First-principles data

| Formula | System | Functional | Remark | Relaxation energy (charge +2, from the geometry of charge +1) [eV] | Huang Rhys factor (charge +2, from the geometry of charge +1) | Effective phonon energy (charge +2, along the +2/+1 configuration coordinate) [meV] | Relaxation energy (charge +1, from the geometry of charge +2) [eV] | Huang Rhys factor (charge +1, from the geometry of charge +2) | Effective phonon energy (charge +1, along the +2/+1 configuration coordinate) [meV] |
|---|---|---|---|---|---|---|---|---|---|
| Si | complex of As at a substitutional site and As at a substitutional site, net magnetization 0 μB (q = +2), 1 μB (q = +1) | HSE06 | the pair isn't bound at some charges; such values missed their lab check | 0.22 | 8.6 | 25 | 0.16 | 8.1 | 20 |